Calculated properties

zinc-blende ZnSe in F-43m, -0.8% uniaxial strain along [001] | rev-vdW-DF2 | energy relative to the unstrained structure: 0.202 meV/atom | uniaxial stress (+ tensile, − compressive): -0.344 GPa